Simulation summary

BaCaAg17 in R3m by r2SCAN → theoretical band gap 0.00 eV
Ca₂Pd₂Cd in Immm, #71 by r2SCAN → theoretical band gap 0.00 eV
Ba₄NiTa₁₀O₃₀ in C2, #5 by HSE06 → theoretical band gap 3.93 eV
La₂ScPt₄Al₃ in P4̄m2, #115 by r2SCAN → theoretical band gap 0.00 eV
BaAu₂GeSe₂S₂ in C2, #5 by HSE06 → theoretical band gap 1.42 eV
Ni₃Te₄Se₂ in C2/m, #12 by HSE06 → theoretical band gap 0.00 eV
Mg₃₀CoCrO₃₂ in P4/mmm, #123 by HSE06 → theoretical band gap 2.07 eV
C8H11N4NaO8 in P-1 by r²SCAN+rVV10 → theoretical band gap 3.03 eV
C₆H₁₂CaN₄O₉S₂ in P1̄, #2 by HSE06 → theoretical band gap 5.94 eV
Rh2VGa in I4/mmm by r2SCAN → theoretical band gap 0.00 eV
Ba₄PbZr₃O₁₂ in Im3̄m, #229 by HSE06 → theoretical band gap 3.83 eV
TaCoSi in Pnma, #62 by HSE06 → theoretical band gap 0.00 eV
Cs₂VIBr₅ in I4mm, #107 by HSE06 → theoretical band gap 1.15 eV
C24H18N6O2 in P-1 by r²SCAN+rVV10 → theoretical band gap 1.75 eV
Ru2CrGe in P4/mmm by r2SCAN → theoretical band gap 0.00 eV
La₂YCo₉ in R3̄m, #166 by r2SCAN → theoretical band gap 0.00 eV
β-gallium nitride by GW (G₀W₀@r²SCAN) → theoretical band gap 3.32 eV; vs experiment: band gap = 3.3 eV (zincblende, low temperature)
BaInBi in P3m1, #156 by HSE06 → theoretical band gap 0.63 eV
CdMoPoO₆ in P4̄2₁m, #113 by r²SCAN+rVV10 → theoretical band gap 3.16 eV
ScNi₄Bi in F4̄3m, #216 by HSE06 → theoretical band gap 0.00 eV
RbNa₂CeF₆ in R3, #146 by HSE06 → theoretical band gap 4.37 eV
Gd₃NiAlS₇ in P6₃, #173 by HSE06 → theoretical band gap 2.90 eV
Sr2PdHfO6 in P21/c by GW (G₀W₀@r²SCAN) → theoretical band gap 3.20 eV
K2N3 in Fdd2 by r²SCAN+rVV10 → theoretical band gap 0.00 eV